Formula; Case; Theory; Remark; C_Q (e²qQ/h) of ¹⁷O [MHz]
a-InGaZnO4 obtained at a quenching rate of 270 K ps⁻¹; "O atom (bonded to 3 In and 1 Ga; 3.56 Å from the defect) at interstitial H (charge -1; as a hydroxyl; nearest metals Ga at 2.4 Å, In at 2.5 Å, Zn at 2.6 Å, In at 2.7 Å and Zn at 2.7 Å)"; LAK on r2SCAN geometries; "such values missed their lab check; a learned potential made the glass; it may ionize in a larger cell; metals trap two of the electrons, and in HSE06 such forms are almost never as stable as charge +1; includes a lasting rearrangement of the glass"; -2.75